We ran PET-MAD-S 1.6 (machine-learned potential) on the (100) surface of WTiSiGe$_3$ (space group C2, No. 5) (film 8.4 angstroms in thickness) and found that its surface formation energy is 1.48 J m⁻².

We ran SevenNet-l3i5 (machine-learned potential) on the (010) surface of ZnBi$_2$O$_4$ (space group C2/m, No. 12) (film 8.5 angstroms in thickness) and found that its surface formation energy is 0.53 J m⁻².